Li2MgI4 (P-42m) / PBEsol / conduction-band effective mass: 0.28 m_e
HfSi3O8 (P2/m) / PBE / conduction-band effective mass: 0.74 m_e
InVO4 (Cmmm) / mBJ / conduction-band effective mass: 1.17 m_e
ditantalum pentoxide (Pmmn) / PBEsol / conduction-band effective mass: 0.41 m_e
CSiO4 (I-4) / PBE / conduction-band effective mass: 0.56 m_e
Al8P3As5 (Amm2) / r2SCAN / conduction-band effective mass: 0.32 m_e
SnZnO2 (P4mm) / PBE+D3(BJ) (remark: doubtful) / conduction-band effective mass: 0.32 m_e
NaYbTe2 (R-3m) / PBEsol / conduction-band effective mass: 0.41 m_e
Au3TaS2Te2 (Cmm2), -2.4% biaxial strain in the (010) plane, other dimensions held / PBE / conduction-band effective mass: 0.25 m_e
lutetium scandium oxide (R3m), on the lattice of InScO3 / WC / conduction-band effective mass: 0.86 m_e
ZrSi2O6 (C222), at 1.5 GPa / LAK / conduction-band effective mass: 0.56 m_e
Ba3Ti2O7 (Fmm2), -1% biaxial strain in the (001) plane / PBEsol / conduction-band effective mass: 0.82 m_e